Simulation summary

## FeSeS (No. 31)
LDA results
theoretical bandgap energy: 0.42 eV

## PoAlGaSe4 (No. 82)
r²SCAN results
atomic volume: 27.7 Å³/atom

## Ta3RuCN3 (Pm)
HSE06 results
DOS near E_F (about ±0.2 eV): 0.039 states/eV per atom

## Zr2STe2Se (No. 8)
r2SCAN+D3(BJ) results
theoretical bandgap energy: 0.00 eV